Task: estimate the r²SCAN, from the Fermi surface result for LiGe [Cmcm].
Answer: ⟨ωp⟩ 5.34 eV

Task: estimate the r²SCAN+rVV10, from the Fermi surface result for Hf₂Si₃ [I4̄m2, no. 119].
Answer: ⟨ωp⟩ 2.95 eV

Q: What does r²SCAN+rVV10, from the Fermi surface give for MgTi₄S₇ [P3̄m1, no. 164]?
A: The ⟨ωp⟩ is 1.59 eV.

Task: estimate the r²SCAN, from the Fermi surface result for PtHg4 [Im-3m].
Answer: ⟨ωp⟩ 3.33 eV

Q: What does r²SCAN, from the Fermi surface give for Ir₂Ga₃ [P3̄m1, no. 164]?
A: The ⟨ωp⟩ is 5.86 eV.

Q: What does r²SCAN+rVV10, from the Fermi surface give for Li5Ir4F [P63/mmc]?
A: The ⟨ωp⟩ is 6.69 eV.

Q: What does r²SCAN, from the Fermi surface give for NiTiTe₃ [R3̄, no. 148]?
A: The ⟨ωp⟩ is 1.58 eV.

Q: What does r²SCAN, from the Fermi surface give for SrNiIn₄ [Cmcm, no. 63]?
A: The ⟨ωp⟩ is 4.90 eV.

Q: What does r²SCAN, from the Fermi surface give for Sc₄CN₃ [Pm3̄m, no. 221]?
A: The ⟨ωp⟩ is 4.07 eV.

Task: estimate the r²SCAN, from the Fermi surface result for HfZrC [R3̄m, no. 166].
Answer: ⟨ωp⟩ 2.68 eV

Task: estimate the r²SCAN, from the Fermi surface result for Zr₂AlN [P6₃/mmc, no. 194].
Answer: ⟨ωp⟩ 4.11 eV

Q: What does r²SCAN, from the Fermi surface give for ordered W₀.₂₅Mo₀.₇₅ [Fm3̄m, no. 225]?
A: The ⟨ωp⟩ is 7.37 eV.

Q: What does r²SCAN, from the Fermi surface give for Rh₂Ir [Immm, no. 71]?
A: The ⟨ωp⟩ is 8.41 eV.

Task: estimate the r²SCAN, from the Fermi surface result for GaAl₂C [P3̄m1, no. 164].
Answer: ⟨ωp⟩ 6.26 eV

Task: estimate the r²SCAN, from the Fermi surface result for Zn₃Al [P4/mmm, no. 123].
Answer: ⟨ωp⟩ 11.30 eV

Q: What does r²SCAN, from the Fermi surface give for W₃Al [Fm3̄m, no. 225]?
A: The ⟨ωp⟩ is 5.82 eV.

Q: What does r²SCAN+rVV10, from the Fermi surface give for TiNbS₄ [P3̄m1, no. 164]?
A: The ⟨ωp⟩ is 3.08 eV.

Q: What does r²SCAN, from the Fermi surface give for Hg2Te [P-3m1]?
A: The ⟨ωp⟩ is 5.80 eV.

Task: estimate the r²SCAN, from the Fermi surface result for hexagonal MoP.
Answer: ⟨ωp⟩ 5.51 eV

Task: estimate the r²SCAN, from the Fermi surface result for Y₅Ir₃ [P4/ncc, no. 130].
Answer: ⟨ωp⟩ 1.55 eV

Q: What does r²SCAN, from the Fermi surface give for Ca₂YCu₃O₆ [C2/m, no. 12]?
A: The ⟨ωp⟩ is 3.96 eV.

Q: What does r²SCAN, from the Fermi surface give for δ-WN [P6̄m2, no. 187]?
A: The ⟨ωp⟩ is 8.55 eV.

Task: estimate the r²SCAN, from the Fermi surface result for Ti₂NS₂ [P3̄m1, no. 164].
Answer: ⟨ωp⟩ 3.95 eV

Task: estimate the r²SCAN, from the Fermi surface result for ordered Hg₀.₂₅Cd₀.₇₅ [Pm3̄m, no. 221].
Answer: ⟨ωp⟩ 9.15 eV

Task: estimate the r²SCAN+rVV10, from the Fermi surface result for Sm₃Ni₆Sb₅ [P6̄, no. 174].
Answer: ⟨ωp⟩ 2.03 eV

Q: What does r²SCAN, from the Fermi surface give for Cu15Si4 [I-43d]?
A: The ⟨ωp⟩ is 4.16 eV.

Q: What does r²SCAN, from the Fermi surface give for In₃SiS₄ [I4̄3m, no. 217]?
A: The ⟨ωp⟩ is 2.55 eV.

Task: estimate the r²SCAN+rVV10, from the Fermi surface result for NaIn₂S₃ [Immm, no. 71].
Answer: ⟨ωp⟩ 3.69 eV

Q: What does r²SCAN+rVV10, from the Fermi surface give for HgBS [R-3m]?
A: The ⟨ωp⟩ is 3.62 eV.

Task: estimate the r²SCAN, from the Fermi surface result for Ta₅S₈ [P6₃/mmc, no. 194].
Answer: ⟨ωp⟩ 1.32 eV

Task: estimate the r²SCAN, from the Fermi surface result for AgAuZn₂ [P4/mmm, no. 123].
Answer: ⟨ωp⟩ 9.14 eV

Q: What does r²SCAN, from the Fermi surface give for LiCu4Sn [F-43m]?
A: The ⟨ωp⟩ is 6.33 eV.